{"formula": "gaseous AsOF", "case": "name: fluorooxoarsenic", "xc": "ωB97M-V without VV10//ωB97X-D3(BJ)", "remark": "not checked against measurements", "static electronic polarizability (α_xx + α_yy + α_zz)/3 [Å³]": 4.49}
{"formula": "gaseous ZrMeCl3", "case": "name: trichloro(methyl)zirconium", "xc": "ωB97M-V without VV10//ωB97X-D3(BJ)", "remark": "not checked against measurements", "static electronic polarizability (α_xx + α_yy + α_zz)/3 [Å³]": 14.4}
{"formula": "gaseous LuMe2", "case": "name: dimethyllutetium", "xc": "ωB97M-V without VV10//ωB97X-D3(BJ)", "remark": "not checked against measurements", "static electronic polarizability (α_xx + α_yy + α_zz)/3 [Å³]": 17.5}
{"formula": "gaseous ZrClI", "case": "name: chloroiodozirconium", "xc": "ωB97M-V without VV10//ωB97X-D3(BJ)", "remark": "not checked against measurements", "static electronic polarizability (α_xx + α_yy + α_zz)/3 [Å³]": 16.5}
{"formula": "gaseous Hf(SiMe3)(OMe)3", "case": "name: trimethoxo(trimethylsilyl)hafnium", "xc": "ωB97M-V without VV10//ωB97X-D3(BJ)", "remark": "not checked against measurements", "static electronic polarizability (α_xx + α_yy + α_zz)/3 [Å³]": 24.8}
{"formula": "gaseous MgClBr", "case": "name: bromochloromagnesium", "xc": "ωB97M-V without VV10//ωB97X-D3(BJ)", "remark": "not checked against measurements", "static electronic polarizability (α_xx + α_yy + α_zz)/3 [Å³]": 8.63}
{"formula": "gaseous BMe2(OCH2CF3)", "case": "name: dimethyl(2,2,2-trifluoroethoxy)borane", "xc": "ωB97M-V without VV10//ωB97X-D3(BJ)", "remark": "not checked against measurements", "static electronic polarizability (α_xx + α_yy + α_zz)/3 [Å³]": 10.6}
{"formula": "gaseous RhCp(SMe2)", "case": "name: (cyclopentadienyl)(dimethyl sulfide)rhodium", "xc": "ωB97M-V without VV10//ωB97X-D3(BJ)", "remark": "not checked against measurements; a ground state's spin is unsure", "static electronic polarizability (α_xx + α_yy + α_zz)/3 [Å³]": 21.0}
{"formula": "gaseous IrCl2Br2", "case": "name: dibromodichloroiridium", "xc": "ωB97M-V without VV10//ωB97X-D3(BJ)", "remark": "not checked against measurements; a ground state's spin is unsure", "static electronic polarizability (α_xx + α_yy + α_zz)/3 [Å³]": 18.1}
{"formula": "gaseous InOCl", "case": "name: chlorooxoindium", "xc": "ωB97M-V without VV10//ωB97X-D3(BJ)", "remark": "not checked against measurements", "static electronic polarizability (α_xx + α_yy + α_zz)/3 [Å³]": 7.88}
{"formula": "gaseous GaBrI", "case": "name: bromoiodogallium", "xc": "ωB97M-V without VV10//ωB97X-D3(BJ)", "remark": "not checked against measurements", "static electronic polarizability (α_xx + α_yy + α_zz)/3 [Å³]": 13.9}
{"formula": "gaseous InO", "case": "name: indium monoxide", "xc": "ωB97M-V without VV10//ωB97X-D3(BJ)", "remark": "not checked against measurements", "static electronic polarizability (α_xx + α_yy + α_zz)/3 [Å³]": 7.59}
{"formula": "gaseous Ir(CO)4", "case": "name: tetracarbonyliridium", "xc": "ωB97M-V without VV10//ωB97X-D3(BJ)", "remark": "not checked against measurements", "static electronic polarizability (α_xx + α_yy + α_zz)/3 [Å³]": 15.4}
{"formula": "gaseous SnCl(OH)3", "case": "name: chlorotrihydroxotin", "xc": "ωB97M-V without VV10//ωB97X-D3(BJ)", "remark": "not checked against measurements", "static electronic polarizability (α_xx + α_yy + α_zz)/3 [Å³]": 9.32}
{"formula": "gaseous La(OMe)3", "case": "name: trimethoxolanthanum", "xc": "ωB97M-V without VV10//ωB97X-D3(BJ)", "remark": "not checked against measurements", "static electronic polarizability (α_xx + α_yy + α_zz)/3 [Å³]": 14.7}
{"formula": "gaseous SiO(OH)2", "case": "name: dihydroxooxosilicon", "xc": "ωB97M-V without VV10//ωB97X-D3(BJ)", "remark": "not checked against measurements", "static electronic polarizability (α_xx + α_yy + α_zz)/3 [Å³]": 5.14}
{"formula": "gaseous SnFBr3", "case": "name: tribromofluorotin", "xc": "ωB97M-V without VV10//ωB97X-D3(BJ)", "remark": "not checked against measurements", "static electronic polarizability (α_xx + α_yy + α_zz)/3 [Å³]": 15.2}
{"formula": "gaseous Ga(NMe2)", "case": "name: (dimethylamido)gallium", "xc": "ωB97M-V without VV10//ωB97X-D3(BJ)", "remark": "not checked against measurements", "static electronic polarizability (α_xx + α_yy + α_zz)/3 [Å³]": 10.8}
{"formula": "gaseous RhCp(CO)(NCMe)", "case": "name: (acetonitrile)(carbonyl)(cyclopentadienyl)rhodium", "xc": "ωB97M-V without VV10//ωB97X-D3(BJ)", "remark": "not checked against measurements", "static electronic polarizability (α_xx + α_yy + α_zz)/3 [Å³]": 20.9}
{"formula": "gaseous GeMe3(dmae)", "case": "name: (2-dimethylaminoethoxy)trimethylgermane", "xc": "ωB97M-V without VV10//ωB97X-D3(BJ)", "remark": "not checked against measurements", "static electronic polarizability (α_xx + α_yy + α_zz)/3 [Å³]": 19.5}
{"formula": "gaseous TiCl3(NHMe)", "case": "name: trichloro(methylamido)titanium", "xc": "ωB97M-V without VV10//ωB97X-D3(BJ)", "remark": "not checked against measurements", "static electronic polarizability (α_xx + α_yy + α_zz)/3 [Å³]": 15.2}
{"formula": "gaseous POF3", "case": "name: phosphoryl fluoride", "xc": "ωB97M-V without VV10//ωB97X-D3(BJ)", "remark": "not checked against measurements", "static electronic polarizability (α_xx + α_yy + α_zz)/3 [Å³]": 3.90}
{"formula": "gaseous FeBr2", "case": "name: iron dibromide", "xc": "ωB97M-V without VV10//ωB97X-D3(BJ)", "remark": "not checked against measurements", "static electronic polarizability (α_xx + α_yy + α_zz)/3 [Å³]": 10.6}
{"formula": "gaseous YI2(OH)", "case": "name: hydroxodiiodoyttrium", "xc": "ωB97M-V without VV10//ωB97X-D3(BJ)", "remark": "not checked against measurements", "static electronic polarizability (α_xx + α_yy + α_zz)/3 [Å³]": 17.0}
{"formula": "gaseous GeCl2(py)", "case": "name: dichloro(pyridine)germanium", "xc": "ωB97M-V without VV10//ωB97X-D3(BJ)", "remark": "not checked against measurements", "static electronic polarizability (α_xx + α_yy + α_zz)/3 [Å³]": 19.0}
{"formula": "gaseous RhH(PF3)2", "case": "name: hydridobis(trifluorophosphine)rhodium", "xc": "ωB97M-V without VV10//ωB97X-D3(BJ)", "remark": "not checked against measurements", "static electronic polarizability (α_xx + α_yy + α_zz)/3 [Å³]": 12.9}
{"formula": "gaseous Ir(acac)(chd)", "case": "name: (acetylacetonato)(1,3-cyclohexadiene)iridium", "xc": "ωB97M-V without VV10//ωB97X-D3(BJ)", "remark": "not checked against measurements", "static electronic polarizability (α_xx + α_yy + α_zz)/3 [Å³]": 26.0}
{"formula": "gaseous SiCl2(NH2)", "case": "name: amidodichlorosilicon", "xc": "ωB97M-V without VV10//ωB97X-D3(BJ)", "remark": "not checked against measurements", "static electronic polarizability (α_xx + α_yy + α_zz)/3 [Å³]": 9.92}
{"formula": "gaseous Al(NMe3)", "case": "name: (trimethylamine)aluminium", "xc": "ωB97M-V without VV10//ωB97X-D3(BJ)", "remark": "not checked against measurements", "static electronic polarizability (α_xx + α_yy + α_zz)/3 [Å³]": 19.9}
{"formula": "gaseous SiF3(Me-amd)", "case": "name: (N,N'-dimethylacetamidinato)trifluorosilane", "xc": "ωB97M-V without VV10//ωB97X-D3(BJ)", "remark": "not checked against measurements", "static electronic polarizability (α_xx + α_yy + α_zz)/3 [Å³]": 12.9}
{"formula": "gaseous InMe3(C2H4)", "case": "name: (ethylene)trimethylindium", "xc": "ωB97M-V without VV10//ωB97X-D3(BJ)", "remark": "not checked against measurements", "static electronic polarizability (α_xx + α_yy + α_zz)/3 [Å³]": 15.6}
{"formula": "gaseous SrF", "case": "name: strontium monofluoride", "xc": "ωB97M-V without VV10//ωB97X-D3(BJ)", "remark": "not checked against measurements", "static electronic polarizability (α_xx + α_yy + α_zz)/3 [Å³]": 23.3}